Calculated properties

B3N2P (I-4m2) by GAM -> elastic Debye temperature θ_D 1458 K
Cs2CuAuI6 (I4/mmm) by GGA-PBEsol -> elastic Debye temperature θ_D 105.5 K